First-principles data

| compound | case | theory | remark | log10 of the site-normalized net reaction rate in s⁻¹ at 150 °C, with competing channels neglected | log10 of the site-normalized net reaction rate in s⁻¹ at 250 °C, with competing channels neglected | log10 of the site-normalized net reaction rate in s⁻¹ at 350 °C, with competing channels neglected |
|---|---|---|---|---|---|---|
| amorphous SiO2 with 4.1 OH per nm² | reaction [C4H12NSi]* + Mo(C6H6)2 → [C4H12NSi]Mo(C6H6)* + C6H6 at a full inhibitor layer of bis(dimethylamino)dimethylsilane (bound by SiMe2(NMe2)2 + H* → SiC4H12N* + C2H7N; 2.1 per nm²), less one molecule per cell,, 1.45 nm² cell, gas at 10 Pa | transition-state theory on r²SCAN+rVV10 | not checked against measurements; a structure isn't fully relaxed; from a constrained structure, not a true saddle; one patch of a glass that a learned potential made; the reference layer relaxed to a lower form; the slab has a lower form; with estimated vibrations | -23.6 | -19.2 | -16.2 |